At the r2SCAN level, AgAl8 intermetallic (#164) shows a bulk modulus K of 96 GPa.
According to r²SCAN+rVV10, the sodium cadmium sulfide Na2CdS2 (#72) has a density ρ of 3.20 g cm⁻³, a signed distance to the hull of all other phases (positive above) of 47 meV per atom and a cohesive energy of 3.01 eV/atom.
At the r²SCAN+U level, gamma-lithium iron(III) oxide (#141) shows a ΔEf of -1.95 eV/atom. Experiment gives LiFeO2 (cubic, Fm-3m) a formation enthalpy of -769 kJ/mol (298 K).
According to r²SCAN+rVV10, Li3Cd8 intermetallic (#166) has a shear modulus of elasticity of 18 GPa and a Young's modulus E of 48 GPa.